DFT results

formula; system; functional; remark; result
Ru growth on Ru(101̄5) by thermal ALD, half-cycle A: RuO₄, half-cycle B: H₂; doses: 10 Pa for 2 s then 100 Pa for 10 s, with 5 s purges; a mean-field microkinetic model on optB88-vdW//rev-vdW-DF2 (worse than guessing on published processes); "this model missed its lab check; every site acts as a step edge in the model; self-limited growth; may be a numerical spike"; net Ru GPC at 100 °C 3.3 atoms/nm²
thermal ALD of RuSi on Ru/Si-terminated CsCl-type RuSi(110) from Ru(acac)2(CO)2, then SiCl4, then H2; doses: 10 Pa for 2 s then 100 Pa for 10 s then 100 Pa for 10 s, with 5 s purges, acac: acetylacetonate; a mean-field microkinetic model on rev-vdW-DF2 (worse than guessing on published processes); "this model missed its lab check; the model has no sink for the precursor's carbon, so any that stays limits growth; some by-products' volatility is assumed; saturation is unsure, as dense layers rebuild the surface; self-limited growth, off the film's composition, with solid SiO2 favoured"; "net Ru GPC at 300 °C 0.41 atoms/nm²; net Si GPC at 300 °C 0.62 atoms/nm²"